formula & symmetry & case & functional & result \\
\hline
C40 NbSi2(0001) & P6_222 & d_slab = 8.8 Å & GGA-PBEsol & DOS within ~0.2 eV of E_F 0.762 states/eV per atom \\
Li2Ga(010) & Cmcm & d_slab = 4.7 Å & PBEsol+D3(BJ) & DOS within ~0.2 eV of E_F 0.662 states/eV per atom \\
TiMoS4 & Cm & - & PBE+D3(BJ) & DOS within ~0.2 eV of E_F 0.572 states/eV per atom \\
PdAg3(100) & I4/mmm & d_slab = 6.2 Å & DFT-LDA & DOS within ~0.2 eV of E_F 0.310 states/eV per atom \\
NiSi & - & film with its surfaces parallel to the (001) planes, ca. 14 Å thick, outermost nickel exchanged for cobalt & PBE+rVV10L & DOS within ~0.2 eV of E_F 0.308 states/eV per atom \\
Fe3Ni2 & C2/m & (001) surface, 5.5 Å film & GGA-PBE & DOS within ~0.2 eV of E_F 1.084 states/eV per atom; spin polarization around the Fermi energy -65.14 %; largest local spin magnetic moment μ_spin 2.752 μB \\
WMo3N2(010) & Imm2 & d_slab = 6.4 Å & GGA-PBE & DOS within ~0.2 eV of E_F 0.749 states/eV per atom \\
Li5Al4 & P-3m1 & (11-20) surface, 6.7 Å film & r²SCAN & DOS within ~0.2 eV of E_F 0.402 states/eV per atom \\